Simulation summary

Crystal & Symmetry & System & Theory & Remark & Result \\
\hline
MoSi2 & I4/mmm & interstitial Cd & optB86b-vdW on r2SCAN geometries & not checked against measurements; may not be converged with the cell's size; a lower, disordered structure isn't counted; it pushes an atom of Si off its site & Cd defect formation energy (reference: elemental bulk Cd) 6.94 eV \\
AlTi2N & P6_3/mmc & Re substituting for Ti (Re_{Ti}) & r²SCAN & not checked against measurements & defect formation energy of dissolved Re, chemical potentials fixed by bulk Re and bulk Ti 2.33 eV \\
hafnium nitride & Fm-3m & Ir substituting for Hf (Ir_{Hf}), element-rich limits at μi = μi(pure element) or where a vacancy formation energy reaches zero, other compounds neglected & r²SCAN & not checked against measurements & Ir impurity formation energy in the Hf-rich limit, referenced to bulk Ir 4.28 eV; Ir impurity formation energy in the N-rich limit, referenced to bulk Ir 3.40 eV \\
interstitial Ti in amorphous HfSiO4 & - & defect charge +2, EF at mid-gap, mean over cells (lowest-energy site in each) & DD-PBE0 on r2SCAN geometries & not checked against measurements; a learned potential made the glass; this method may prefer other sites & dissolution energy with respect to a free Ti atom -6.56 eV \\
AlTiN2 & I4_1/amd & C at a vacancy trap on the Al sublattice, C coordinated by 1 N, host N off-site, including the vacancy formation energy, C supplied by CH4 with H2 given off, μ_Al of elemental Al & RPBE on rescaled r2SCAN geometries & not checked against measurements; a site further from the vacancy may bind it more & E_sol (no ZPE) 6.65 eV; ΔE_sol (with r2SCAN ZPE correction) 6.14 eV \\